Computed values

Within LDA, TiTe2 (No. 12) is found to have a density of states N(E) averaged over approximately E_F ± 0.4 eV of 0.475 states/eV per atom. A 2D form of rhombohedral Bi2Se3 (1 layer) was studied in PBE+D3, where its CBM depth below vacuum equals 4.99 eV. Within r²SCAN, a neutral In vacancy defect (site 1 of 2) in InAl2Sb3 (No. 1) (24-atom cell, from the pure elements) (remark: doubtful) is found to have an energy of formation of 2.85 eV. Ti2WSi2Ge4 (C2) was studied in GGA-PBEsol, where its volume equals 14.7 Å³ per atom. Within PET-OMat-S (machine-learned potential), NiPd3 (Pm-3m) is found to have a Hill-averaged shear modulus G_H of 54.14 GPa, an E_VRH of 145.8 GPa, a highest phonon frequency at q = 0 for the cell used in the calculation of 221.9 1/cm, an alloy formation energy referenced to the Fm-3m phases of nickel and palladium of 17.51 meV atom⁻¹, a Poisson's ratio (Voigt–Reuss–Hill average) of 0.347 and a polycrystalline longitudinal elastic wave velocity v_l of 4.581 km s⁻¹. Within GW (G0W0 from PBEsol), MgGeTi2O6 (No. 146) is found to have a calculated band gap E_g of 2.67 eV. CoNi2Si6 (No. 139) was studied in r²SCAN, where its volume equals 12.7 Å³ per atom. Within HSE06@PBE, a 2D form of BiSb3Se2Te4 is found to have an ionization potential (IP) of 5.13 eV. Within AM05, ordered In0.5Ga0.5P (No. 156) (remark: doubtful: it includes the strain energy of another functional's geometry) is found to have a formation energy from the elements of -0.26 eV/atom. Within HSE06@PBE, a (1 0 1)-oriented tetragonal GeO2 surface (9.7 Å film) is found to have an ionization potential (IP) of 8.74 eV. Li2HfO3 (No. 12) was studied in LDA, where its a-axis length equals 9.338 Å, its length of lattice vector b equals 4.131 Å, its lattice parameter c equals 3.159 Å, its theoretical density equals 6.551 g cm⁻³, its mean distance to the closest neighbouring atom equals 1.943 Å and its β (conventional cell) equals 90.28 degrees. In the lab, Li2HfO3 (Cc) shows a density of 6.54 g/cm³ (directly measured, not X-ray density). Within LDA, a (1 1 0)-oriented ScTaFeCo surface (No. 99) (8.7 Å film) (remark: doubtful: it includes the strain energy of another functional's geometry) is found to have an E_surf of 2.16 J m-2.